Simulation summary

crystal & symmetry & theory & calculated energy gap [eV] \\
\hline
As2Ba2O8Pd & C2/m & hybrid DFT (HSE06) & 3.69 \\
LiNi2O4 & Imma & r2SCAN+U & 0.45 \\